[r2SCAN] Ga2Ti2O7 (No. 10): energy released on reaction with solid Cu = 0.00 eV per Cu atom, first-step copper uptake by weight of starting material = 0.0 %
[r²SCAN+rVV10] barium tritelluride (001) covered by gallium arsenide (100): work of separation W_sep = 1.57 J m-2, shortest interatomic distance across the interface = 2.58 Å, interface dipole potential step ΔV = 0.358 eV